Cu3(CO3)2(OH)2 [P21/c] (at 300 K) was studied in r2SCAN, where its lattice component of thermal conductivity (κ_l) equals 4.4 W/(m K), its lattice thermal conductivity κ_pure of isotopically pure material equals 4.4 W/(m K), its polycrystalline lattice thermal conductivity (100 nm grain size) equals 3.0 W/(m K), its phononic thermal diffusivity equals 1.8 mm²/s and its heat-capacity-weighted anharmonic linewidth-to-frequency ratio in percent equals 1.8. H2MgO8Se2 [P2_1/c, no. 14] (evaluated at temperature T = 300 K) was studied in r2SCAN, where its lattice thermal conductivity (κ_l) along [100] equals 2.8 W/(m K), its lattice thermal conductivity κ_l in the b direction equals 2.7 W/(m K) and its lattice thermal conductivity along the c axis equals 1.9 W/(m K). CMgN2 [R-3m, no. 166] (evaluated at temperature T = 600 K) was studied in r2SCAN, where its lattice thermal conductivity (κ_l) along [100] equals 12 W/(m K), its lattice thermal conductivity κ_l in the b direction equals 12 W/(m K) and its lattice thermal conductivity along the c axis equals 14 W/(m K). LiLa(CN2)2 [P21/m] (at 300 K) was studied in r2SCAN, where its lattice thermal conductivity (κ_l) along [100] equals 5.0 W/(m K), its lattice thermal conductivity κ_l in the b direction equals 5.7 W/(m K) and its lattice thermal conductivity along the c axis equals 4.3 W/(m K). Within r2SCAN, MgS2O7 [P-1] (at 300 K) is found to have a lattice component of thermal conductivity (κ_l) of 2.8 W/(m K), a lattice thermal conductivity κ_pure of isotopically pure material of 2.8 W/(m K), a polycrystalline lattice thermal conductivity (100 nm grain size) of 2.4 W/(m K), a phononic thermal diffusivity of 1.5 mm²/s and a heat-capacity-weighted anharmonic linewidth-to-frequency ratio in percent of 1.9. Ca3Mo2Si3O12 [Ia-3d] (at 600 K) was studied in r2SCAN+U, where its lattice component of thermal conductivity (κ_l) equals 3.5 W/(m K), its lattice thermal conductivity κ_pure of isotopically pure material equals 3.5 W/(m K), its polycrystalline lattice thermal conductivity (100 nm grain size) equals 3.0 W/(m K), its phononic thermal diffusivity equals 1.1 mm²/s, its ρc_v equals 3.19 MJ/(m³ K) and its heat-capacity-weighted anharmonic linewidth-to-frequency ratio in percent equals 2.4. Within r2SCAN, KHC3O2 [P2_1/c, no. 14] (evaluated at temperature T = 300 K) is found to have a lattice thermal conductivity κ_l in the b direction of 0.97 W/(m K). LiH2PO3 [Pna21] (at 300 K) was studied in r2SCAN, where its lattice component of thermal conductivity (κ_l) equals 3.2 W/(m K), its lattice thermal conductivity κ_pure of isotopically pure material equals 3.2 W/(m K), its polycrystalline lattice thermal conductivity (100 nm grain size) equals 2.6 W/(m K), its phononic thermal diffusivity equals 1.5 mm²/s and its heat-capacity-weighted anharmonic linewidth-to-frequency ratio in percent equals 2.1. Within r2SCAN+U, FeO6S2 [P-1, no. 2] (evaluated at temperature T = 300 K) is found to have a lattice thermal conductivity (κ_l) along [100] of 3.2 W/(m K), a lattice thermal conductivity κ_l in the b direction of 2.2 W/(m K) and a lattice thermal conductivity along the c axis of 2.3 W/(m K). Na2Si2O5 [Pbcn] (at 300 K) was studied in r2SCAN, where its lattice thermal conductivity (κ_l) along [100] equals 3.7 W/(m K), its lattice thermal conductivity κ_l in the b direction equals 3.9 W/(m K) and its lattice thermal conductivity along the c axis equals 3.1 W/(m K). Within r2SCAN+U, MnPtSnO6 [P42nm] (at 300 K) is found to have a lattice thermal conductivity (κ_l) along [100] of 19 W/(m K), a lattice thermal conductivity κ_l in the b direction of 19 W/(m K) and a lattice thermal conductivity along the c axis of 24 W/(m K). Within r2SCAN, B2CaS4 [Pbcn, no. 60] (evaluated at temperature T = 300 K) is found to have a lattice component of thermal conductivity (κ_l) of 1.6 W/(m K), a lattice thermal conductivity κ_pure of isotopically pure material of 1.7 W/(m K), a polycrystalline lattice thermal conductivity (100 nm grain size) of 1.6 W/(m K), a phononic thermal diffusivity of 1.1 mm²/s and a heat-capacity-weighted anharmonic linewidth-to-frequency ratio in percent of 4.6. Within r2SCAN+rVV10, ZrSe2 [P63mc] (at 300 K) is found to have a lattice component of thermal conductivity (κ_l) of 7.1 W/(m K), a lattice thermal conductivity κ_pure of isotopically pure material of 7.2 W/(m K), a polycrystalline lattice thermal conductivity (100 nm grain size) of 4.4 W/(m K), a phononic thermal diffusivity of 4.7 mm²/s, a heat-capacity-weighted anharmonic linewidth-to-frequency ratio in percent of 2.1 and a cubic force at classical thermal amplitudes (% of harmonic) of 18. Within r2SCAN, CaMoN3 [C2/m, no. 12] (evaluated at temperature T = 600 K) is found to have a lattice thermal conductivity (κ_l) along [100] of 2.4 W/(m K), a lattice thermal conductivity κ_l in the b direction of 4.7 W/(m K) and a lattice thermal conductivity along the c axis of 3.3 W/(m K). Within r2SCAN, Ba3SrZn2W2O12 [R3m] (at 300 K) is found to have a lattice component of thermal conductivity (κ_l) of 1.9 W/(m K), a lattice thermal conductivity κ_pure of isotopically pure material of 1.9 W/(m K), a polycrystalline lattice thermal conductivity (100 nm grain size) of 1.8 W/(m K), a phononic thermal diffusivity of 0.75 mm²/s and a heat-capacity-weighted anharmonic linewidth-to-frequency ratio in percent of 4.8. Cu2CoF6 [Cc] (at 300 K) was studied in r2SCAN+U, where its lattice thermal conductivity (κ_l) along [100] equals 1.5 W/(m K), its lattice thermal conductivity κ_l in the b direction equals 1.4 W/(m K) and its lattice thermal conductivity along the c axis equals 0.98 W/(m K). CdCsO9P3 [Pnma, no. 62] (evaluated at temperature T = 300 K) was studied in r2SCAN, where its lattice component of thermal conductivity (κ_l) equals 0.89 W/(m K), its lattice thermal conductivity κ_pure of isotopically pure material equals 0.89 W/(m K), its polycrystalline lattice thermal conductivity (100 nm grain size) equals 0.80 W/(m K), its phononic thermal diffusivity equals 0.53 mm²/s and its heat-capacity-weighted anharmonic linewidth-to-frequency ratio in percent equals 3.5. Within r2SCAN, CdO6P2 [C2/c, no. 15] (evaluated at temperature T = 300 K) is found to have a lattice component of thermal conductivity (κ_l) of 1.1 W/(m K), a lattice thermal conductivity κ_pure of isotopically pure material of 1.1 W/(m K) and a heat-capacity-weighted anharmonic linewidth-to-frequency ratio in percent of 4.8. Within r2SCAN, P2O5 [Fdd2] (at 600 K) is found to have a lattice component of thermal conductivity (κ_l) of 2.8 W/(m K), a lattice thermal conductivity κ_pure of isotopically pure material of 2.8 W/(m K), a polycrystalline lattice thermal conductivity (100 nm grain size) of 2.6 W/(m K), a phononic thermal diffusivity of 1.0 mm²/s and a heat-capacity-weighted anharmonic linewidth-to-frequency ratio in percent of 2.6. β-MgMoO4 (evaluated at temperature T = 300 K) was studied in r2SCAN, where its lattice component of thermal conductivity (κ_l) equals 2.2 W/(m K), its lattice thermal conductivity κ_pure of isotopically pure material equals 2.2 W/(m K), its polycrystalline lattice thermal conductivity (100 nm grain size) equals 1.9 W/(m K), its phononic thermal diffusivity equals 0.98 mm²/s and its heat-capacity-weighted anharmonic linewidth-to-frequency ratio in percent equals 3.2. NbO12P4 [C2/c, no. 15] (evaluated at temperature T = 300 K) was studied in r2SCAN, where its lattice component of thermal conductivity (κ_l) equals 2.5 W/(m K), its lattice thermal conductivity κ_pure of isotopically pure material equals 2.5 W/(m K), its polycrystalline lattice thermal conductivity (100 nm grain size) equals 1.9 W/(m K), its phononic thermal diffusivity equals 1.3 mm²/s and its heat-capacity-weighted anharmonic linewidth-to-frequency ratio in percent equals 2.3. Within r2SCAN+U, Y2Co(SO4)2(TeO3)2 [P-1] (at 300 K) is found to have a lattice thermal conductivity (κ_l) along [100] of 2.5 W/(m K), a lattice thermal conductivity κ_l in the b direction of 1.9 W/(m K) and a lattice thermal conductivity along the c axis of 1.4 W/(m K). CaMnO12P3Ti [Cc, no. 9] (evaluated at temperature T = 300 K) was studied in r2SCAN+U, where its lattice component of thermal conductivity (κ_l) equals 1.6 W/(m K), its lattice thermal conductivity κ_pure of isotopically pure material equals 1.6 W/(m K), its polycrystalline lattice thermal conductivity (100 nm grain size) equals 1.5 W/(m K), its phononic thermal diffusivity equals 0.74 mm²/s and its heat-capacity-weighted anharmonic linewidth-to-frequency ratio in percent equals 4.0. NdO19Ta7 [P-6c2, no. 188] (evaluated at temperature T = 300 K) was studied in r2SCAN, where its lattice thermal conductivity (κ_l) along [100] equals 1.3 W/(m K), its lattice thermal conductivity κ_l in the b direction equals 1.3 W/(m K) and its lattice thermal conductivity along the c axis equals 3.6 W/(m K).